- tetragonal (P42/nmc) Hf0.5Zr0.5O2 with N on 3.12% of the anion sites and compensating vacancies on 1.56% of the O sites, clamped to the polar phase's (111) plane at +2% biaxial strain, in its own lowest orientation, one quasi-random Hf16Zr16O61N2 cell: DFT (r2SCAN) (remark: the same calculation in r2SCAN+rVV10 missed its lab check; the tetragonal cell is distorted, and is tetragonal only on average; linear only in small fields) average clamped static dielectric constant 31.3, out-of-plane static dielectric constant (constant strain, fourfold axis ~55° from the surface normal) 26.5, lowest principal clamped static permittivity ε^S 20.5, ε$_2$^S (static, ε$_1$^S ≤ ε$_2$^S ≤ ε$_3$^S, principal values) 31.4, largest principal low-frequency dielectric constant, clamped (fixed strain) 42.0
- SrTiO$_3$–LaScO$_3$ perovskite superlattice with (001) orientation, 1 and 1 cation planes in turn, stress-free, space group Pc, pseudocubic axes a ≤ b, single domain at 0 K and fixed strain: DFT-PBEsol (remark: the same calculation in r2SCAN+rVV10 missed its lab check; the cell is polar, so this may be a frozen ferroelectric's response; omits the quantum motion that keeps real SrTiO3 non-polar) avg. static dielectric constant κ 45.4, out-of-plane static dielectric constant 39.6, zero-frequency relative permittivity along a 48.3, static permittivity ε$_b$ 48.3, c-axis static dielectric constant 39.6